Calculations on the Cl-transfer step from adsorbed SiCl3CH3 to the Ru(0001) surface, SiCl3CH3* → SiCl2CH3* + Cl* with RPBE//rev-vdW-DF2 (remark: the reactant is unbound in this method, so this means little) yield a forward activation barrier from the adsorbed reactant of 0.56 eV.
Calculations on polar Pca2₁ Hf0.5Zr0.5O2 with cation-site fractions of 6.25% Ca and 12.5% Nb (stress-free, one quasi-random Hf13Zr13Nb4Ca2O64 cell, uniform polarization reversal with oxygen crossing the cation planes, through Pbcm) with GGA-PBEsol (remark: not checked against measurements) yield a polarization switching barrier of 135.4 meV per formula unit, an energy offset of the reversed-polarization state from the starting state, without dopant migration of 3.0 meV per formula unit and a spontaneous polarization P_s (half the switched charge along c) of 67.4 μC/cm².
Calculations on pseudomorphic Zn/Cu(111) (3 monolayers) with r2SCAN+rVV10 yield a work function Φ of 4.17 eV, a minimum first-layer–substrate Cu distance of 2.58 Å, a mean Bader charge per first-layer atom of 0.04 e and a top-layer spin magnetic moment per atom (Hirshfeld, absolute value) of 0.00 Bohr magnetons.
With RPBE//rev-vdW-DF2, we obtain for N(CH3)2 adsorbed on the Al-terminated RuAl(100) surface (remark: the same calculation in rev-vdW-DF2 missed its lab check) a formation energy relative to CH4(g), NH3(g) and H2(g) of 1.80 eV.
Calculations on one F atom replacing one O atom in amorphous In-Ga oxide (In:Ga atomic ratio 1:5) (at an O site originally bonded to Ga at 1.83 Å, Ga at 1.95 Å, Ga at 1.95 Å) with DD-PBE0 (remark: a learned potential made the glass; not checked against measurements; one site in one model) yield a reaction energy for filling the oxygen vacancy with ½F2 (charge state 0 → +1, Fermi level at the CBM, negative if favorable) of -4.44 eV and a reaction energy for filling the oxygen vacancy with ½F2 (charge state +2 → +1, Fermi level at the CBM, negative if favorable) of -5.36 eV.
With ωB97M-V/SMD//B3LYP-D4, we obtain for the aqueous cleavage of the Si-Ge bond of Si(GeH3)(OH)2-GeH3 (a cluster model of SiGe) by HF with HCl (3 further explicit waters, etchant at 1 mol/L, its parts already together, an alternative to the lowest path found, associative path) (remark: this method missed its lab check; ωB97M-V's barriers for Ge and SiGe are far above those from measured etch rates) a Δ‡G at 25 °C (greatest increase from the reactants or any preceding local minimum) of 82.3 kJ mol⁻¹.
Calculations on the oxygen interstitial (O_{i}) in wurtzite AlN (charge -1, spin 1/2, about Cs symmetry, nucleus: N with 4 Al at 1.77 to 2.05 Å and 1 O at 2.03 Å, with the most spin) with HSE (remark: this charge is never the stable one) yield a p-orbital spin population in the atom's PAW sphere of 0.433 electrons.
With r2SCAN+SOC + Boltzmann transport with a constant mean free path, we obtain for Ni2LaSi (R-3m) (r2SCAN structure) (remark: the same calculation in r2SCAN missed its lab check; so anisotropic that a polycrystal's value can lie far from the mean) a weak-field ordinary Hall coefficient at 295 K with the magnetic field along the a axis of 2.37 ×10⁻¹⁰ m³/C, an ordinary Hall resistivity per unit field ρ_H/B at 295 K for weak B along c (negative for electron-like conduction) of 3.24 ×10⁻¹⁰ m³/C and an ordinary R_H at 295 K (low-field limit, directional average, negative if electron-like) of 2.66 ×10⁻¹⁰ m³/C.